Simulation summary

boron nitride (BN) (F4̄3m, no. 216), V_B center
functional: PBE0
remark: v_B(-3) may not be converged
triple acceptor level (2-/3-) above E_v: 3.88 eV

Ba₆Te₃SeS₂ (C2/m, no. 12), V_Ba center, 8j site at (0.25, 0.33, 0.73)
functional: DD-RSH-CAM
transition level (4+/2+) above E_v: 0.12 eV
transition level (4+/2+) below E_c: 2.75 eV
transition level (2+/0) above E_v: 0.90 eV
transition level (2+/0) below E_c: 1.98 eV
transition level (0/2-) above E_v: 1.01 eV
transition level (0/2-) below E_c: 1.87 eV

AgBi₃O₂(PO₄)₂ (P1, no. 1), Agᵢ center
functional: DD-RSH-CAM
donor level (+/0) above E_v: 3.41 eV
donor level (+/0) below E_c: 1.65 eV
acceptor level (0/-) above E_v: 3.47 eV
acceptor level (0/-) below E_c: 1.59 eV

AgHg₂BS₄ (Pmn2₁, no. 31), Hᵢ center
functional: r²SCAN with HSE06 band edges
transition level (+/-) above E_v: 1.51 eV
transition level (+/-) below E_c: 0.13 eV

AcBi₃S₆ (P2₁/m, no. 11), Sᵢ center
functional: HSE06 hybrid DFT
remark: further charges may be stable
transition level (4+/2+) above E_v: 0.34 eV
transition level (4+/2+) below E_c: 1.70 eV
transition level (2+/0) above E_v: 0.89 eV
transition level (2+/0) below E_c: 1.15 eV
transition level (0/2-) above E_v: 1.63 eV
transition level (0/2-) below E_c: 0.41 eV

Ca7NbSi4O17F (Pc), O vacancy, site 2a at 0.64 0.27 0.18
functional: HSE06 hybrid DFT
remark: further charges may be stable
double donor level (2+/+) above E_v: 3.36 eV
double donor level (2+/+) below E_c: 2.23 eV
donor level (+/0) above E_v: 4.32 eV
donor level (+/0) below E_c: 1.27 eV

In₃PO₄ (P6₃, no. 173), F_O center, Wyckoff 6c, x = 0.13, y = 0.55, z = 0.62
functional: r²SCAN with HSE06 band edges
transition level (+/-) above E_v: 0.59 eV
transition level (+/-) below E_c: 0.59 eV

K₂Cd(SeO₃)₂ (R3̄m, no. 166), F_O center
functional: r²SCAN with HSE06 band edges
donor level (+/0) above E_v: 2.46 eV
donor level (+/0) below E_c: 3.01 eV
acceptor level (0/-) above E_v: 3.38 eV
acceptor level (0/-) below E_c: 2.09 eV

Y2O2Te (I4/mmm), N on O's site
functional: r²SCAN with HSE06 band edges
acceptor level (0/-) above E_v: 0.01 eV
acceptor level (0/-) below E_c: 1.64 eV

K2AgAs3Se6 (P21/c), As vacancy, site 4e at 0.39 0.17 0.51
functional: HSE06 hybrid DFT
transition level (+/-) above E_v: 0.93 eV
transition level (+/-) below E_c: 1.21 eV
transition level (-/3-) above E_v: 1.53 eV
transition level (-/3-) below E_c: 0.61 eV

stannite CuZn₂GaSe₄ (I4̄2m, no. 121), N_Se center
functional: r²SCAN with HSE06 band edges
acceptor level (0/-) above E_v: 0.06 eV
acceptor level (0/-) below E_c: 1.74 eV

Rb₂Te₃ (Pnma, no. 62), Se_Te center, Wyckoff 4c, x = 0.01, y = 0.25, z = 0.7
functional: r²SCAN+rVV10 with HSE06 band edges
transition level (0/2-) above E_v: 1.27 eV
transition level (0/2-) below E_c: 0.11 eV

InGa₃N₄ (Cm, no. 8), vanadium on the gallium site, Wyckoff site 2a, x = 0.5, y = 0, z = 0.5
functional: HSE06 hybrid DFT
double donor level (2+/+) above E_v: 0.82 eV
double donor level (2+/+) below E_c: 1.36 eV
donor level (+/0) above E_v: 1.65 eV
donor level (+/0) below E_c: 0.53 eV

BaZn(BO₃)F (P6̄, no. 174), N_O center
functional: r²SCAN with HSE06 band edges
donor level (+/0) above E_v: 0.68 eV
donor level (+/0) below E_c: 4.80 eV
acceptor level (0/-) above E_v: 2.77 eV
acceptor level (0/-) below E_c: 2.71 eV

Zn2WO4 (C2/c), Dy on Zn's site
functional: HSE06 hybrid DFT
remark: further charges may be stable; 4f levels left out
transition level (+/-) above E_v: 1.19 eV
transition level (+/-) below E_c: 0.68 eV
transition level (-/3-) above E_v: 1.33 eV
transition level (-/3-) below E_c: 0.54 eV

BiScO3 (Pnma), Bi vacancy, site 4c at 0.11 0.25 0.19
functional: r²SCAN with HSE06 band edges
remark: The perfect crystal gains by a distortion that a defect or a carrier set off in another calculation, so it is probably unstable at 0 K, and these numbers are for the undistorted form
donor level (+/0) above E_v: 0.57 eV
donor level (+/0) below E_c: 3.33 eV
triple acceptor level (2-/3-) above E_v: 1.00 eV
triple acceptor level (2-/3-) below E_c: 2.90 eV

hexagonal germanium dioxide, P_Ge–V_Ge complex
functional: PBE0
remark: the host may rearrange around P_Ge–v_Ge(0); P_Ge–v_Ge can rearrange into a lower defect
acceptor level (0/-) above E_v: 3.70 eV

2H-MoS2 (P63/mmc), N on S's site next to W on Mo's site
functional: HSE06 hybrid DFT
acceptor level (0/-) above E_v: 0.28 eV
acceptor level (0/-) below E_c: 1.15 eV

La3Mo4O16F (P-1), O on F's site
functional: r²SCAN with HSE06 band edges
donor level (+/0) above E_v: 1.76 eV
donor level (+/0) below E_c: 3.33 eV
acceptor level (0/-) above E_v: 1.91 eV
acceptor level (0/-) below E_c: 3.18 eV

BaLa₂ZnO₅ (I4/mcm, no. 140), F_O center, Wyckoff 4c, x = 0, y = 0, z = 0
functional: r²SCAN with HSE06 band edges
donor level (+/0) above E_v: 4.64 eV
donor level (+/0) below E_c: 0.01 eV

barium ditelluride (BaTe₂) (I4/mcm, no. 140), Se_Te center
functional: r²SCAN+rVV10 with HSE06 band edges
acceptor level (0/-) above E_v: 1.00 eV
acceptor level (0/-) below E_c: 0.12 eV

Ag₂CdSiSe₄ (I4̄2m, no. 121), Hᵢ center
functional: r²SCAN+rVV10 with HSE06 band edges
transition level (+/-) above E_v: 0.99 eV
transition level (+/-) below E_c: 0.41 eV

walstromite (BaCa₂Si₃O₉), N_O center, Wyck. 2i, x/a = 0.14, y/b = 0.86, z/c = 0.35
functional: DD-RSH-CAM
acceptor level (0/-) above E_v: 3.76 eV
acceptor level (0/-) below E_c: 4.93 eV

CsYCdSe₃ (Cmcm, no. 63), V_Cs center
functional: r²SCAN+rVV10 with HSE06 band edges
remark: further charges may be stable
acceptor level (0/-) above E_v: 0.48 eV
acceptor level (0/-) below E_c: 2.66 eV